Simulation summary

formula, symmetry, functional, magnetic moment per atom [Bohr magnetons per atom]
K₂Na₂NpS₄, C2/m, r2SCAN+rVV10, 0.00
ordered Sr₀.₅Ca₃.₅Co₃FeO₁₂, Amm2, r2SCAN+U, 0.45
SrRu(BO₃)₂, R-3, r2SCAN, 0.00
C₁₀H₁₀CuN₂O₄, P-1, r2SCAN+rVV10, 0.00
WFe2Ni, P4/mmm, r2SCAN, 0.51
Rb2K3IrO6, C2/m, r2SCAN, 0.00
BaHg₂F₈, C2, r2SCAN, 0.00
TiW₂, Fmmm, r2SCAN, 0.00
Ca2Mn2As2N, I4/mmm, r2SCAN, 0.00
CaZn₂TcN₄, Pmn2₁, r2SCAN, 0.00
Pd3Au2, P21/m, r2SCAN, 0.08
Zr₃Co₂Ge₃, Cmcm, r2SCAN, 0.00
Nb₆VMo₅, Immm, r2SCAN, 0.00
V6CN2, P42/mnm, r2SCAN, 0.06
SrCuH₂F₈, P-1, r2SCAN, 0.00
La₆CoAs₂, Pmc2₁, r2SCAN+rVV10, 0.00